DFT results

## ThAgSi [P6_3/mmc]
r²SCAN results
ρ: 9.11 g cm⁻³
ΔE vs. competing phases: 10 meV atom⁻¹
atomisation energy per atom: 4.97 eV per atom
D(EF): 0.94 per eV per atom

## TiMn4BeGa2 [R-3m]
r²SCAN results
ρ: 6.42 g cm⁻³
atomisation energy per atom: 3.60 eV per atom
D(EF): 0.40 per eV per atom